formula, symmetry, theory, bulk modulus B0 [GPa]
tetragonal Ta2V4O15, #85, r²SCAN, 44
Nb2SiSe2, P63/mmc, r²SCAN, 43
monoclinic In3Ti8O17, #12, r²SCAN, 124
Ti2WRu5B2, P4/mbm, r²SCAN, 288
tetragonal SrAg2Si2, #139, r2SCAN+rVV10, 82
hexagonal HfTi2C2As, #194, r²SCAN, 201
tetragonal Li2BaHfS4, #121, r2SCAN+rVV10, 41
orthorhombic Ni3BeSi2, #19, r²SCAN, 209
SrB5C2N2H3, Cmc21, r²SCAN, 109
hexagonal Sc2TaAgC2, #194, r²SCAN, 130
trigonal HgW2S4, #164, r²SCAN, 41
triclinic CuGe7V16O48, #2, r2SCAN+U, 138
orthorhombic Cs3ErAs2, #72, r²SCAN, 15
tetragonal CsBa2TaNb2O10, #123, r²SCAN, 96
monoclinic SrSc7In8Te16, #12, r²SCAN, 35
Ta4NbC5, P-3m1, r²SCAN, 333
tetragonal Ta19Nb4Pb2, #123, r²SCAN, 158
Cs2Ge2Se5, P-43m, r2SCAN+rVV10, 15
RbAgCuVTe4, Ama2, r²SCAN, 18
hexagonal NdFe4B, #191, r²SCAN, 130
hexagonal Ti4GaAs, #187, r²SCAN, 132
orthorhombic TiCuSi, #62, r²SCAN, 161
hexagonal RbTaW2Se6, #189, r2SCAN+rVV10, 41
orthorhombic iridium monosilicide, -, r2SCAN+rVV10, 237
tetragonal Mn2Rh2Sb, #115, r²SCAN, 147
TiCoRu2Al2, P3m1, r²SCAN, 200
orthorhombic Mg2Ni2Ta2O9, #60, r2SCAN+U, 172
hexagonal LaPd3Si2, #191, r²SCAN, 139
monoclinic Sc4SeS4, #12, r²SCAN, 73
orthorhombic Cs5Ba4Ta4O16, #65, r2SCAN+rVV10, 26
triclinic W16O47(O2), #1, r²SCAN, 44
monoclinic Li2MgHfO4, #13, r²SCAN, 120